Simulation summary

monoclinic hafnium oxide, Co$_{\mathrm{Hf}}$ center, charge -1, spin 2, about C1 symmetry, nucleus: O with 3 Hf at 2.12 to 2.22 Å and 1 Co at 2.17 Å, 2.17 Å from the atom with the most spin
functional: r2SCAN on HSE06 geometries
quadrupole coupling eQVzz/h of ¹⁷O: -1.44 MHz
net spin on the atom (in its Voronoi cell): 0.098 electrons

alpha-quartz silica, As$_{\mathrm{Si}}$–Ge$_{\mathrm{Si}}$ complex, charge 0, spin 1/2, about C1 symmetry, nucleus: O with 1 Si at 1.62 Å and 1 As at 1.74 Å, 1.74 Å from the atom with the most spin
functional: r2SCAN on HSE06 geometries
remark: this charge is never the stable one
quadrupole coupling eQVzz/h of ¹⁷O: -7.77 MHz
net spin on the atom (in its Voronoi cell): 0.026 electrons